DFT results

Compound	Space group	Method	Remark	Result
Cd₃Be₃Se₅Te	#156	DFT (PBEsol)	-	hole effective mass (harmonic mean over directions) 0.328 m_0
RbAgS	#129	DFT (PBEsol)	doubtful	hole effective mass (harmonic mean over directions) 0.842 m_0
BaSrHf3Se8	Cm	r2SCAN+D3(BJ)	doubtful	hole effective mass (harmonic mean over directions) 0.792 m_0
BiScSeTe₂	#166	rVV10	-	hole effective mass (harmonic mean over directions) 0.327 m_0
Ba₂AlTaO₆	#225	hybrid DFT (HSE06)	doubtful	hole effective mass (harmonic mean over directions) 1.186 m_0
SrPbHf₂O₆	#44	DFT (r2SCAN)	-	hole effective mass (harmonic mean over directions) 1.841 m_0; arithmetic mean of the Voigt and Reuss shear moduli 86.62 GPa; polycrystalline Young's modulus (Hill) 222.5 GPa; Poisson's ratio (Hill) 0.284; speed of sound (longitudinal, polycrystalline) 5.633 km s⁻¹
SrN₃Br	#11	DFT (PBEsol)	doubtful	hole effective mass (harmonic mean over directions) 1.061 m_0
Sc₂Se₃	#11	SCAN	-	hole effective mass (harmonic mean over directions) 0.509 m_0
CsScS2	R-3m	DFT (r2SCAN)	-	hole effective mass (harmonic mean over directions) 0.543 m_0
Y₄N₂Br₅Cl	#8	DFT (r2SCAN)	-	hole effective mass (harmonic mean over directions) 2.769 m_0; highest phonon frequency at q = 0 for the cell used in the calculation 591.5 cm-1; mixing energy relative to Y₂NCl₃ and Y₂NBr₃ in the C2/m structure -2.516 meV atom⁻¹
MgZn4HgO6	C2	r2SCAN+D3(BJ)-ATM	-	hole effective mass (harmonic mean over directions) 1.034 m_0
Sb2As2TeSe5	Cm	rVV10	doubtful: the gap is so narrow that the bands may be inverted	hole effective mass (harmonic mean over directions) 0.588 m_0
SrAuF5	P-1	DFT (PBEsol)	doubtful	hole effective mass (harmonic mean over directions) 1.344 m_0
Rb₂AuBr	#225	vdW-DF3-opt2	-	hole effective mass (harmonic mean over directions) 0.941 m_0; arithmetic mean of the Voigt and Reuss shear moduli 10.65 GPa; polycrystalline Young's modulus (Hill) 26.41 GPa; C11 33.33 GPa; C12 8.78 GPa
Ba₂Ag₅SbSe₅S	#8	BEEF-vdW	-	hole effective mass (harmonic mean over directions) 0.896 m_0
Ca₂Bi₂O₇	#12	TASK	doubtful	hole effective mass (harmonic mean over directions) 2.714 m_0
KBeSb	#194	rVV10	-	hole effective mass (harmonic mean over directions) 0.281 m_0
BeCdSi₂As₄	#82	TASK	-	hole effective mass (harmonic mean over directions) 0.247 m_0
SbLaO₃	#160	hybrid DFT (HSE06)	doubtful	hole effective mass (harmonic mean over directions) 3.195 m_0
LiCu₃SSe	#156	r2SCAN+SOC	-	hole effective mass (harmonic mean over directions) 0.633 m_0
Rb₂TeCl₄I₂	#87	DFT (r2SCAN)	-	hole effective mass (harmonic mean over directions) 1.410 m_0
K₂RbErI₆	#146	DFT (PBEsol)	doubtful: the gap is so narrow that the bands may be inverted	hole effective mass (harmonic mean over directions) 1.395 m_0
HfTi₂FeOs₂Al₆	#44	DFT (r2SCAN)	doubtful	hole effective mass (harmonic mean over directions) 0.611 m_0
AcInSe2	R-3m	DFT (PBEsol)	-	hole effective mass (harmonic mean over directions) 0.233 m_0; arithmetic mean of the Voigt and Reuss shear moduli 17.15 GPa; polycrystalline Young's modulus (Hill) 44.56 GPa; C11 62.24 GPa; C12 22.42 GPa